PBE0 gives ordered Ge₀.₂₅Si₀.₇₅O₂ [P312] (P312 order with 38% unlike pairs) (remark: doubtful: it includes the strain energy of another functional's geometry) a total energy with respect to the P3-ordered phase of -0.500 meV atom⁻¹.